DFT results

SF4 adsorbed on hydroxylated anatase TiO2(001) with 4.7 × 10¹⁴ terminal OH per cm², molecular adsorbate, areal density 0.78 nm⁻² by r2SCAN+rVV10 (remark: the real surface's reconstruction is left out; at best metastable, as a reacted form is lower in r2SCAN+rVV10) => deformation energy of the surface 0.11 eV, E(adsorbate in adsorbed geometry) − E(relaxed free adsorbate) 0.09 eV, ΔE_int of the deformed adsorbate and slab -0.76 eV, non-local van der Waals contribution to the adsorption energy -0.17 eV, change in zero-point energy upon adsorption 0.01 eV, highest adsorbate harmonic frequency 845 cm-1
SiH4 on the (0001) face of β-Si3N4 with surface densities of 6.0 nm⁻² F and 6.0 nm⁻² NH, molecular adsorbate, areal density 0.67 nm⁻² by r2SCAN+rVV10 => deformation energy of the surface 0.00 eV, E(adsorbate in adsorbed geometry) − E(relaxed free adsorbate) 0.00 eV, ΔE_int of the deformed adsorbate and slab -0.26 eV, non-local van der Waals contribution to the adsorption energy -0.16 eV, change in zero-point energy upon adsorption 0.05 eV, highest adsorbate harmonic frequency 2247 cm-1
CH2 adsorbed on silicon (100)-(2×1) with one OH and one H on every dimer, the OH groups lined up on the same side of the row, molecular adsorbate, areal density 0.85 nm⁻² by r2SCAN+rVV10 (remark: at best metastable, as a reacted form is lower in r2SCAN+rVV10; a bond of the surface opens) => deformation energy of the surface 2.88 eV, E(adsorbate in adsorbed geometry) − E(relaxed free adsorbate) 0.31 eV, ΔE_int of the deformed adsorbate and slab -4.84 eV, non-local van der Waals contribution to the adsorption energy -0.14 eV, change in zero-point energy upon adsorption 0.22 eV, highest adsorbate harmonic frequency 3074 cm-1
HBr adsorbed on amorphous SiO2 with 4.1 F per nm², molecular adsorbate, areal density 0.69 nm⁻² by r2SCAN+rVV10 (remark: one small patch, and a learned potential made the glass; the surface is metastable, as it has a lower form) => deformation energy of the surface 0.01 eV, E(adsorbate in adsorbed geometry) − E(relaxed free adsorbate) 0.00 eV, ΔE_int of the deformed adsorbate and slab -0.31 eV, non-local van der Waals contribution to the adsorption energy -0.17 eV, change in zero-point energy upon adsorption 0.03 eV, highest adsorbate harmonic frequency 2602 cm-1
adsorbed CO2 on a fluorinated monoclinic HfO2 (-111) surface carrying 18.3 F atoms per nm², molecular adsorbate, areal density 0.76 nm⁻² by r2SCAN+rVV10 (remark: the surface is metastable, as it has a lower form) => deformation energy of the surface 0.16 eV, E(adsorbate in adsorbed geometry) − E(relaxed free adsorbate) 0.01 eV, ΔE_int of the deformed adsorbate and slab -0.54 eV, non-local van der Waals contribution to the adsorption energy -0.20 eV, change in zero-point energy upon adsorption 0.03 eV, highest adsorbate harmonic frequency 2422 cm-1
NH3/Ru(10-10), clean surface, molecular adsorbate, areal density 1.09 nm⁻² by r2SCAN+rVV10 => deformation energy of the surface 0.03 eV, E(adsorbate in adsorbed geometry) − E(relaxed free adsorbate) 0.01 eV, ΔE_int of the deformed adsorbate and slab -1.44 eV, non-local van der Waals contribution to the adsorption energy -0.18 eV, change in zero-point energy upon adsorption 0.10 eV, highest adsorbate harmonic frequency 3558 cm-1
acetylacetone (enol) adsorbed on GaN(0001), with NH2 on three in four of the top Ga atoms and NH3 on the rest, molecular adsorbate, areal density 0.95 nm⁻² by r2SCAN+rVV10 (remark: the slab has an unscreened polarization field) => deformation energy of the surface 0.02 eV, E(adsorbate in adsorbed geometry) − E(relaxed free adsorbate) 0.00 eV, ΔE_int of the deformed adsorbate and slab -0.64 eV, non-local van der Waals contribution to the adsorption energy -0.35 eV
W(NtBu)2(NMe2)2 adsorbed on bare Co(0001), molecular adsorbate, areal density 0.68 nm⁻² by r2SCAN+rVV10 (remark: the program warned about an electronic state) => deformation energy of the surface 0.87 eV, E(adsorbate in adsorbed geometry) − E(relaxed free adsorbate) 1.48 eV, ΔE_int of the deformed adsorbate and slab -4.95 eV, non-local van der Waals contribution to the adsorption energy -1.45 eV
BuNH2 adsorbed on W(110), with half a layer of O in threefold hollows (2×1), coverage 0.88 per nm², intact by r2SCAN+rVV10 => deformation energy of the surface 0.29 eV, E(adsorbate in adsorbed geometry) − E(relaxed free adsorbate) 0.06 eV, ΔE_int of the deformed adsorbate and slab -1.94 eV, non-local van der Waals contribution to the adsorption energy -0.52 eV
adsorbed BF3 on the hydroxylated (-111) surface of monoclinic ZrO2, with 4.5 bridging OH groups per nm², molecular adsorbate, areal density 0.75 nm⁻² by r2SCAN+rVV10 (remark: a bond of the surface opens) => deformation energy of the surface 0.63 eV, E(adsorbate in adsorbed geometry) − E(relaxed free adsorbate) 2.08 eV, ΔE_int of the deformed adsorbate and slab -5.00 eV, non-local van der Waals contribution to the adsorption energy -0.30 eV, change in zero-point energy upon adsorption 0.03 eV, highest adsorbate harmonic frequency 1175 cm-1
atomic N adsorbed on hydroxylated β-Ga2O3(010), with 5.8 terminal OH and 5.8 bridging OH per nm², coverage of 0.73 nm⁻² by r2SCAN+rVV10 (remark: at best metastable, as a reacted form is lower in r2SCAN+rVV10; a bond of the surface opens) => deformation energy of the surface 3.83 eV, ΔE_int of the deformed adsorbate and slab -5.01 eV, non-local van der Waals contribution to the adsorption energy -0.11 eV, change in zero-point energy upon adsorption 0.12 eV, highest adsorbate harmonic frequency 1168 cm-1
WO2Cl2 on the hydroxylated (0001) face of alpha-phase Al2O3 bearing 15.3 bridging OH nm⁻², molecular adsorbate, areal density 0.73 nm⁻² by r2SCAN+rVV10 (remark: a bond of the surface opens) => deformation energy of the surface 1.14 eV, E(adsorbate in adsorbed geometry) − E(relaxed free adsorbate) 1.29 eV, ΔE_int of the deformed adsorbate and slab -3.65 eV, non-local van der Waals contribution to the adsorption energy -0.39 eV, change in zero-point energy upon adsorption 0.03 eV, highest adsorbate harmonic frequency 992 cm-1